Calculated properties

We ran r2SCAN with spin–orbit coupling on NaTlSiF6 (space group P312) and found that its spin splitting ΔE_VB is 4 meV, its conduction-band spin splitting is 5 meV and its coefficient α of the linear-in-k spin splitting in the conduction band is 0.11 eV Å.

When YPSe4 (space group P21/c) is calculated with r2SCAN with spin–orbit coupling, the spin splitting ΔE_VB is 0.00 meV, the α (VB spin splitting) is 0.00 eV Å, the conduction-band spin splitting is 0.00 meV and the coefficient α of the linear-in-k spin splitting in the conduction band is 0.00 eV Å.

When C14H16N2S4 (space group C2/c) is calculated with r2SCAN with spin–orbit coupling, the spin splitting ΔE_VB is 0.00 meV, the α (VB spin splitting) is 0.00 eV Å, the conduction-band spin splitting is 0.00 meV and the coefficient α of the linear-in-k spin splitting in the conduction band is 0.00 eV Å.

We ran r2SCAN with spin–orbit coupling on K5NpO6 (space group C2/m) and found that its spin splitting ΔE_VB is 0.00 meV, its α (VB spin splitting) is 0.00 eV Å, its conduction-band spin splitting is 0.00 meV and its coefficient α of the linear-in-k spin splitting in the conduction band is 0.00 eV Å.

We ran r2SCAN with spin–orbit coupling on CsNbBr6 (space group C2/c) and found that its spin splitting ΔE_VB is 0.00 meV, its α (VB spin splitting) is 0.00 eV Å, its conduction-band spin splitting is 0.00 meV and its coefficient α of the linear-in-k spin splitting in the conduction band is 0.00 eV Å.

We ran r2SCAN with spin–orbit coupling on Cs6O2Te (space group P31m) and found that its spin splitting ΔE_VB is 0.00 meV and its conduction-band spin splitting is 0.00 meV.

We ran r2SCAN with spin–orbit coupling on GaAl7O12 (space group R-3) and found that its spin splitting ΔE_VB is 0.00 meV, its α (VB spin splitting) is 0.00 eV Å, its conduction-band spin splitting is 0.00 meV and its coefficient α of the linear-in-k spin splitting in the conduction band is 0.00 eV Å.

We ran r2SCAN with spin–orbit coupling on CuCoS2 (space group R-3m) and found that its spin splitting ΔE_VB is 0.00 meV, its α (VB spin splitting) is 0.00 eV Å, its conduction-band spin splitting is 0.00 meV and its coefficient α of the linear-in-k spin splitting in the conduction band is 0.00 eV Å.

When Ga2SiF6 (space group Pnnm) is calculated with r2SCAN with spin–orbit coupling, the spin splitting ΔE_VB is 0.00 meV, the α (VB spin splitting) is 0.00 eV Å, the conduction-band spin splitting is 0.00 meV and the coefficient α of the linear-in-k spin splitting in the conduction band is 0.00 eV Å.

We ran r2SCAN with spin–orbit coupling on Cu2ZrSeS2 (space group C2/m) and found that its spin splitting ΔE_VB is 0.00 meV, its α (VB spin splitting) is 0.00 eV Å, its conduction-band spin splitting is 0.00 meV and its coefficient α of the linear-in-k spin splitting in the conduction band is 0.00 eV Å.

We ran r2SCAN with spin–orbit coupling on C11H10AgN3O3 (space group P2/c) and found that its spin splitting ΔE_VB is 0.00 meV, its α (VB spin splitting) is 0.00 eV Å, its conduction-band spin splitting is 0.00 meV and its coefficient α of the linear-in-k spin splitting in the conduction band is 0.00 eV Å.

We ran r2SCAN with spin–orbit coupling on CsZnScS3 (space group Cmcm) and found that its spin splitting ΔE_VB is 0.00 meV, its α (VB spin splitting) is 0.00 eV Å, its conduction-band spin splitting is 0.00 meV and its coefficient α of the linear-in-k spin splitting in the conduction band is 0.00 eV Å.

When Rb2TeBr4F2 (space group C2/m) is calculated with r2SCAN with spin–orbit coupling, the spin splitting ΔE_VB is 0.00 meV, the α (VB spin splitting) is 0.00 eV Å, the conduction-band spin splitting is 0.00 meV and the coefficient α of the linear-in-k spin splitting in the conduction band is 0.00 eV Å.

When C4H4Mo2N2O6 (space group Pbca) is calculated with r2SCAN with spin–orbit coupling, the spin splitting ΔE_VB is 0.00 meV, the α (VB spin splitting) is 0.00 eV Å, the conduction-band spin splitting is 0.00 meV and the coefficient α of the linear-in-k spin splitting in the conduction band is 0.00 eV Å.

We ran r2SCAN with spin–orbit coupling on Na2ScInSi4O12 (space group C2) and found that its spin splitting ΔE_VB is 8 meV and its conduction-band spin splitting is 0.00 meV.

When Ba3Rh2WO9 (space group P63/mmc) is calculated with r2SCAN with spin–orbit coupling, the spin splitting ΔE_VB is 0.00 meV, the α (VB spin splitting) is 0.00 eV Å, the conduction-band spin splitting is 0.00 meV and the coefficient α of the linear-in-k spin splitting in the conduction band is 0.00 eV Å.

We ran r2SCAN with spin–orbit coupling on C17H17N3O2S (space group P21) and found that its spin splitting ΔE_VB is 0.00 meV and its conduction-band spin splitting is 0.00 meV.

We ran r2SCAN with spin–orbit coupling on Rb2TiBr4F2 (space group I4/mmm) and found that its spin splitting ΔE_VB is 0.00 meV, its α (VB spin splitting) is 0.00 eV Å, its conduction-band spin splitting is 0.00 meV and its coefficient α of the linear-in-k spin splitting in the conduction band is 0.00 eV Å.

We ran r2SCAN with spin–orbit coupling on Cs2CdZn2S4 (space group C2/m) and found that its spin splitting ΔE_VB is 0.00 meV, its α (VB spin splitting) is 0.00 eV Å, its conduction-band spin splitting is 0.00 meV and its coefficient α of the linear-in-k spin splitting in the conduction band is 0.00 eV Å.

When YScO2(O2) (space group Cm) is calculated with r2SCAN with spin–orbit coupling, the spin splitting ΔE_VB is 2 meV and the conduction-band spin splitting is 2 meV.

We ran r2SCAN with spin–orbit coupling on Zn2(BO3)Br (space group R-3c) and found that its spin splitting ΔE_VB is 0.00 meV, its α (VB spin splitting) is 0.00 eV Å, its conduction-band spin splitting is 0.00 meV and its coefficient α of the linear-in-k spin splitting in the conduction band is 0.00 eV Å.

We ran r2SCAN with spin–orbit coupling on CuIn5S8 (space group C2) and found that its spin splitting ΔE_VB is 0.00 meV, its α (VB spin splitting) is 0.09 eV Å and its conduction-band spin splitting is 0.00 meV.

When CaWON2 (space group Pmc21) is calculated with r2SCAN with spin–orbit coupling, the spin splitting ΔE_VB is 4 meV and the conduction-band spin splitting is 53 meV.

We ran r2SCAN with spin–orbit coupling on RbNa2AgO2 (space group Pnnm) and found that its spin splitting ΔE_VB is 0.00 meV, its α (VB spin splitting) is 0.00 eV Å, its conduction-band spin splitting is 0.00 meV and its coefficient α of the linear-in-k spin splitting in the conduction band is 0.00 eV Å.

When Sr6N3H2Cl (space group P-3m1) is calculated with r2SCAN with spin–orbit coupling, the spin splitting ΔE_VB is 0.00 meV, the α (VB spin splitting) is 0.00 eV Å, the conduction-band spin splitting is 0.00 meV and the coefficient α of the linear-in-k spin splitting in the conduction band is 0.00 eV Å.

We ran r2SCAN with spin–orbit coupling on Tl2CaGeCl6 (space group R-3) and found that its spin splitting ΔE_VB is 0.00 meV, its α (VB spin splitting) is 0.00 eV Å, its conduction-band spin splitting is 0.00 meV and its coefficient α of the linear-in-k spin splitting in the conduction band is 0.00 eV Å.

When Sr2CdBr6 (space group P-3) is calculated with r2SCAN with spin–orbit coupling, the spin splitting ΔE_VB is 0.00 meV, the α (VB spin splitting) is 0.00 eV Å, the conduction-band spin splitting is 0.00 meV and the coefficient α of the linear-in-k spin splitting in the conduction band is 0.00 eV Å.

We ran r2SCAN with spin–orbit coupling on Sr2CdSnCl8 (space group P2/m) and found that its spin splitting ΔE_VB is 0.00 meV, its α (VB spin splitting) is 0.00 eV Å, its conduction-band spin splitting is 0.00 meV and its coefficient α of the linear-in-k spin splitting in the conduction band is 0.00 eV Å.

When C11H14N2O7S (space group P21) is calculated with r2SCAN with spin–orbit coupling, the spin splitting ΔE_VB is 1 meV and the conduction-band spin splitting is 0.00 meV.

We ran r2SCAN with spin–orbit coupling on C15H11Br2N3Zn (space group C2/c) and found that its spin splitting ΔE_VB is 0.00 meV, its α (VB spin splitting) is 0.00 eV Å, its conduction-band spin splitting is 0.00 meV and its coefficient α of the linear-in-k spin splitting in the conduction band is 0.00 eV Å.

We ran r2SCAN with spin–orbit coupling on lithium beryllium phosphate (space group R3) and found that its spin splitting ΔE_VB is 0.00 meV and its conduction-band spin splitting is 0.00 meV.

When Na4Y3InO8 (space group R-3m) is calculated with r2SCAN with spin–orbit coupling, the spin splitting ΔE_VB is 0.00 meV, the α (VB spin splitting) is 0.00 eV Å, the conduction-band spin splitting is 0.00 meV and the coefficient α of the linear-in-k spin splitting in the conduction band is 0.00 eV Å.